Formula	System	Theory	²⁷Al CQ [MHz]	net spin within the atom's Voronoi cell [electrons]
AlN (aluminum nitride)	Pt substituting for Al (Pt_Al), charge +1, spin 1, about C3v symmetry, nucleus: Al with 4 N at 1.87 to 1.89 Å, 3.18 Å from the atom with the most spin, mean of 6 alike	r2SCAN on HSE06 geometries	-2.53	0.013
corundum (Al₂O₃)	C substituting for O complexed with Si substituting for Al (C_O–Si_Al), charge +1, spin 1, about C1 symmetry, nucleus: Al with 5 O at 1.81 to 1.99 Å and 1 C at 2.18 Å, 2.18 Å from the atom with the most spin	PBEsol on HSE06 geometries	4.40	0.070